Formula, Symmetry, Case, Method, Remark, Result
La-Sc-Ga compound LaScGa₂, #225, "Sc_La× center, 32-site supercell", r²SCAN+D3(BJ)+SOC, -, average DOS within approximately ±0.4 eV of the Fermi level 0.566 states/eV per atom
Ta-Nb-Fe compound Ta₃Nb₂Fe, #65, -, PBEsol+DMFT, -, largest long-lived d-shell local moment in the paramagnetic state 0.416 Bohr magnetons; largest instantaneous d-electron local moment 1.866 Bohr magnetons; quasiparticle mass renormalisation 1.180
cobalt aluminum silicide Co₈Al₃Si₅, #1, -, DFT (r2SCAN), -, net magnetic moment μ 0.3 μB/atom
BPSe4, I-4, "neutral Se-on-B antisite, 30-atom cell", DD-RSH-CAM, doubtful, calculated largest eigenvalue gap in the neighborhood of the Fermi level 0.841 eV; net spin magnetisation per cell 1 Bohr magnetons; highest spin magnetic moment among all atomic sites 0.260 Bohr magnetons
Cd2ZnS3, Pmn21, "(100) surface, 8.0 Å film", DFT-PBEsol, -, calculated E_g^dir 1.869 eV
barium vanadium fluoride BaVF₆, #148, -, DFT-PBEsol, -, highest spin magnetic moment among all atomic sites 0.940 Bohr magnetons
lanthanum iron silicide LaFeSi₂, #63, "As_Si center (5-fold site), site fraction 1/16", PET-OMAD-S (machine-learned potential), -, energy of substitution -0.1 eV
AlB2-type MgB₂, #191, -, hybrid DFT (HSE06), -, average DOS within approximately ±0.4 eV of the Fermi level 0.190 states/eV per atom
Nb-W-Mo compound Nb₂W₈Mo, #12, "(001) surface plane, 20.5 Å thick film", DFT (r2SCAN), -, vacuum work function 3.9 eV
Ta3Ru2Al, P4/mmm, -, DFT (LDA), doubtful: it includes the strain energy of another functional's geometry, E_form -0.2 eV per atom
Hf-Zr-Ni compound Hf₃ZrNi₆, #8, -, hybrid DFT (HSE06), -, V/N 15 Å^3/atom
TaNbTe8, P422, -, PET-OMAD-S (machine-learned potential), -, Θ_D (elastic) 198.4 K